Simulation summary

At the r2SCAN+rVV10 level, the (11-20) surface of SnCdPbS3 (P3m1, trigonal) (4.0-Å-thick slab) shows an ionization potential of 5.3 eV.

According to DFT (r2SCAN), the (110) surface of PtLaAs (I4_1md, tetragonal) (5.9-Å-thick slab) has an ionization potential of 3.7 eV.

At the r2SCAN+D3(BJ) level, a 2D form of Pt2SnO6 (C2/m, monoclinic) (thickness of 2 layers) shows an ionization potential of 7.4 eV.

At the r2SCAN+D3(BJ) level, a 2D form of TeP2O6F2 (P-3, trigonal) (1-layer slab) shows an ionization potential of 7.6 eV.

At the hybrid DFT (HSE06) level, the (110) surface of BeO (F-43m, cubic) (5.4-Å-thick slab) shows an ionization potential of 8.4 eV.

At the DFT (PBEsol) level, the (001) surface of Al3Fe (P4_2/mnm, tetragonal) (12.6-Å-thick slab) shows an ionization potential of 3.9 eV.

At the r2SCAN+rVV10 level, the (10-10) surface of CoV2BaO8 (P-3, trigonal) (13.4-Å-thick slab) shows an ionization potential of 7.3 eV.

According to optB88-vdW, the (001) surface of KHgS (C2/m) (7.1 Å film) has an ionization potential of 3.4 eV.

At the hybrid DFT (HSE06) level, the (001) surface of RuTl2Cl2Br4 (C2/m, monoclinic) (11.6-Å-thick slab) (remark: doubtful: this k-mesh is coarse for a metal) shows an ionization potential of 6.6 eV.

At the BEEF-vdW level, the (001) surface of CaSe2O5 (C2/c, monoclinic) (5.4-Å-thick slab) shows an ionization potential of 6.7 eV.

At the hybrid DFT (HSE06) level, the (10-10) surface of Mg3N2 (P6_3/mmc, hexagonal) (9.0-Å-thick slab) shows an ionization potential of 3.9 eV.

At the PBEsol+D3 level, the (100) surface of Cu2MgGeSe4 (I-42m, tetragonal) (14.3-Å-thick slab) shows an ionization potential of 5.7 eV.

According to DFT (r2SCAN), the (010) surface of InAlPAs (Cm) (6.1 Å film) has an ionization potential of 5.6 eV.

At the hybrid DFT (HSE06) level, the (010) surface of VTiO4 (Imm2, orthorhombic) (3.8-Å-thick slab) (remark: doubtful) shows an ionization potential of 6.2 eV.

According to DFT (r2SCAN), the (11-20) surface of Ca2RaAs2 (P-3m1, trigonal) (7.3-Å-thick slab) has an ionization potential of 3.6 eV.

According to DFT-LDA, a 2D form of Zr3S3Se2Te (Cm, monoclinic) (1-layer slab) (remark: doubtful) has an ionization potential of 5.3 eV.

According to DFT-LDA, the (001) surface of AgBS2 (C2/c, monoclinic) (4.6-Å-thick slab) has an ionization potential of 6.3 eV.

At the DFT (PBEsol) level, a (110) film of AgBr (about 14 Å thick, with Na for the outermost Ag) shows an ionization potential of 4.5 eV.

At the HISS level, Pb substituting for Sb in a sheet of CoSb2O3Br2 (25% Pb) (remark: not the ground state; doubtful) shows an ionization potential of 7.3 eV.

According to DFT-LDA, a 2D form of ZrS3 has an ionization potential of 6.1 eV.

According to DFT (PBEsol), the (100) surface of NbRb2O3F (I4mm, tetragonal) (4.0-Å-thick slab) has an ionization potential of 4.6 eV.

According to hybrid DFT (HSE06), a film, in (001) orientation, of MgCaF4 (approximately 8 Å thick, indexed in the ordered unit cell, with Cl on the outermost F sites) has an ionization potential of 8.3 eV.

At the BLYP level, a neutral S vacancy (next to 1 In and 2 Sc) in a sheet of ScInS3 (20-atom cell) (remark: doubtful) shows an ionization potential of 5.9 eV.

At the r2SCAN+rVV10 level, a 2D form of ordered Sn0.5Ge0.5S0.5Se0.5 (P2_1/m, monoclinic) (thickness of 2 layers) shows an ionization potential of 4.9 eV.

According to vdW-DF3-opt1, a 2D form of ZrGeSSe3 (Cmc2_1, orthorhombic) (thickness of 2 layers) has an ionization potential of 5.2 eV.

According to HSEsol+SOC, the (100) surface of BeSr2P2 (Cmc2_1, orthorhombic) (7.9-Å-thick slab) has an ionization potential of 4.2 eV.

According to DFT (r2SCAN), the (101) surface of Al2SrTe4 (P4/nbm, tetragonal) (7.7-Å-thick slab) has an ionization potential of 5.6 eV.

According to HSE12, the (100) surface of PbFCl-type NdSF (3.9-Å-thick slab) has an ionization potential of 7.4 eV.

According to DFT (r2SCAN), the (100) surface of Si4CGe3 (I-42m) (7.9 Å film) has an ionization potential of 4.9 eV.

At the DFT (r2SCAN) level, the (001) surface of CoPSe (P2_13, cubic) (13.8-Å-thick slab) shows an ionization potential of 5.2 eV.

At the r2SCAN+D3(BJ)-ATM level, the (010) surface of ordered In0.25Al0.75P0.75As0.25 (Cm, monoclinic) (7.9-Å-thick slab) shows an ionization potential of 5.8 eV.

According to r2SCAN+rVV10+SOC, the (110) surface of K2LiGaAs2 (Cmce) (9.6 Å film) has an ionization potential of 3.4 eV.